Substitutional rubidium on the barium site (RbBa) (next to 2 Ag and 10 Ga) in orthorhombic AgBa2Ga3 (space group Fmmm) (1 in 8) was studied in HSE06, where its substitution energy equals 1.73 eV.